Formula  Symmetry  Theory  Result
Ni(IO3)2  Pa-3  r2SCAN+U  atomic volume 16.6 Å³ per atom
NaSr5GeSe5  P2  r²SCAN  ΔHf -1.98 eV/atom